Calculated properties

At the DFT-r2SCAN level, brittle cleavage along a (111) sheet of Mn solutes occupying Cu lattice sites in copper [Fm-3m, No. 225] (Mn areal density 9.04 nm⁻², i.e. 1 per 2 in-plane primitive cells, uncharged cell, interlayer spacing 2.06 Å at the cut) shows a rigid decohesion energy at an opening of 0.25 Å of 0.276 J/m², a rigid decohesion energy at an opening of 0.45 Å of 0.691 J/m², a rigid decohesion energy at an opening of 0.49 Å of 0.780 J/m², a rigid decohesion energy at an opening of 0.65 Å of 1.130 J/m², a rigid decohesion energy at an opening of 0.9 Å of 1.622 J/m² and a rigid decohesion energy at an opening of 1.4 Å of 2.327 J/m².

According to DFT-r2SCAN, cleavage fracture on (211) planes in lithium fluoride [Fm-3m, No. 225] (cleavage across an interplanar gap of 0.81 Å, exposing Li and F atoms on each side) has a rigid decohesion energy at an opening of 1.05 Å of 1.811 J/m², a rigid decohesion energy at an opening of 1.4 Å of 2.428 J/m², a rigid decohesion energy at an opening of 1.9 Å of 3.076 J/m², a rigid decohesion energy at an opening of 2.6 Å of 3.604 J/m², a rigid decohesion energy at an opening of 3.6 Å of 3.933 J/m² and an unrelaxed W_sep at large separation of 4.135 J/m².